Ti$_{2}$VGa intermetallic in F$\bar{4}$3m, No. 216, (110) slab by DFT (r2SCAN) => surface energy γ 1.72 J/m²
Cu2RhO2F in P21/m by r²SCAN+U => computed E$_{g}$ (direct) 1.15 eV
iron vanadium oxide (Fe$_{3}$VO$_{7}$) in R3m, No. 160 by r²SCAN+U => E$_{form}$ -1.88 eV/atom
AlPO4 in P-43n by r²SCAN+rVV10 => ρ$_{calc}$ 1.78 g/cm3, energy above the lowest-energy combination of other phases 42 meV/atom, cohesive energy 5.96 eV/atom [measured: AlPO4 (phase not stated): density = 2.57 g/cm³ (single crystal)]
CuMgO2 in C2/m by DFT (r2SCAN) (remark: with a gain too small to trust) => magnitude of the spin-spiral wave vector q 260 ° per nm, spin-spiral period 14 Å, departure from collinearity between the closest mutually rotated neighbouring moments in the spiral 70 degrees
FeCoAl3 in P2/m by DFT (r2SCAN) (remark: the magnetic order is undecided) => highest magnetic moment on any atom 1.80 μ_B, μ_0M_s 0.40 T, spin polarization ratio at the Fermi energy (absolute value) 14 %, lowest energy among non-FM spin configurations, referenced to FM 0.0 meV per magnetic atom
Cd$_{6}$TeSe$_{5}$ in Pmm2, No. 25 by r²SCAN+rVV10 => bulk modulus 52 GPa
VSbS$_{3}$ in Pnma, No. 62 by r²SCAN+rVV10 => mean atomic volume 20.6 Å^3/atom
CuSe in P4/nmm, no spin by r²SCAN+rVV10 => ρ$_{calc}$ 6.28 g/cm3, cohesive energy 3.54 eV/atom, DOS at the Fermi level 0.677 per eV per atom [measured: CuSe (P63/mmc): cohesive energy = 603 kJ/mol (heats of formation); CuSe (klockmannite, P63/mmc): density = 6.128 g/cm³ (298 K, X-ray cell volume)]
hafnium zirconium nitride (HfZr$_{2}$N$_{4}$) in Pnma, No. 62 by DFT (r2SCAN) => net magnetization 0.00 μB per atom
MnFe$_{3}$Al$_{8}$ intermetallic in C222, No. 21 by DFT (r2SCAN) => shear modulus μ 68.8 GPa, E 170 GPa
SrAlO2F in P21/m by DFT (r2SCAN) => mean atomic volume 12.7 Å^3/atom
scandium tungsten nitride (Sc$_{3}$WN$_{5}$) in P$\bar{1}$, No. 2 by DFT (r2SCAN) => mean atomic volume 12.4 Å^3/atom
niobium cobalt arsenide (NbCo$_{2}$As$_{3}$) in Pnma, No. 62 by r²SCAN+rVV10 => E$_{form}$ -0.37 eV/atom
Li12AgTi5Si6O29 in Cm by DFT (r2SCAN) => computed VBM–CBM gap 0.92 eV
manganese iridium silicide (Mn$_{3}$IrSi) in P2$_{1}$3, No. 198 by DFT (r2SCAN) => mean atomic volume 13.9 Å^3/atom
YAg2ScO4 in Pnnm by DFT (r2SCAN) => ρ$_{calc}$ 5.69 g/cm3, energy above the lowest-energy combination of other phases 21 meV/atom, cohesive energy 5.62 eV/atom
Hg2SiOF6 in Fd-3m by DFT (r2SCAN) => computed VBM–CBM gap 1.59 eV
Pb3Sn2GeTe6 in P-3m1 by r²SCAN+rVV10 => E$_{form}$ -0.33 eV/atom
cobalt beryllium oxide (CoBe$_{3}$O) in P$\bar{4}$m2, No. 115 by DFT (r2SCAN) => mean atomic volume 7.8 Å^3/atom
TaOI$_{2}$Br in C2/m, No. 12 by r²SCAN+rVV10 => net magnetization 0.00 μB per atom
IrTeO$_{6}$ in R$\bar{3}$, No. 148 by DFT (r2SCAN) => computed VBM–CBM gap 0.00 eV
Hf$_{2}$Nb$_{2}$Fe$_{4}$Ge$_{3}$Si$_{4}$ in I4/mmm, No. 139 by DFT (r2SCAN) => mean atomic volume 14.2 Å^3/atom
ZrCo$_{2}$Rh$_{5}$ intermetallic in P4/mmm, No. 123 by DFT (r2SCAN) => net magnetization 0.00 μB per atom